Simulation summary

At the r2SCAN level, C_Si near the 4H-SiC(11-20)/SiO2 interface (2.1 Å deep in the a-SiO2 layer measured from interface 2, bonded to 4 O) (remark: one site in one model; shallow levels aren't counted; includes a wider rearrangement of the stack; its rebonding leaves an atom further out short of a bond; involves a charge that breaks a bond of the interface's own; its depth differs with its charge) shows a thermodynamically stable charge state with E_F at the 4H-SiC valence band maximum of 2 e and a lowest-formation-energy charge state at the 4H-SiC conduction band minimum of -2 e.

At the r2SCAN level, interstitial O near the interface of Al2O3 on 4H-SiC(0001) (0.4 Å into the amorphous Al2O3 from interface 2, the C face, (000-1), of 4H-SiC against Al2O3, bonded to 3 Si at charge +2, bonded to 2 Al + 1 C at charge -2) (remark: one site in one model; shallow levels aren't counted; includes a wider rearrangement of the stack; the defect moves or rebonds away from this site; its depth differs with its charge) shows a thermodynamically stable charge state with E_F at the 4H-SiC valence band maximum of 2 e and a lowest-formation-energy charge state at the 4H-SiC conduction band minimum of -2 e.